DFT results

formula	symmetry	functional	calculated bandgap [eV]
Pb2ZrTiO6	P4mm	HSE06 hybrid DFT	3.47